First-principles data

compound & space group & system & theory & energy ħω of the lower of the two He modes transverse to the diffusion path (frozen lattice) [meV] & upper local-mode energy ħω_⊥ of helium transverse to the path (frozen host) [meV] \\
\hline
tetragonal Al$_{3}$Nb & I4/mmm, No. 139 & helium hopping between interstitial positions, at the highest-energy saddle point for 3D diffusion, He coordinated by 1 Nb and 2 Al & r²SCAN & 61 & 137 \\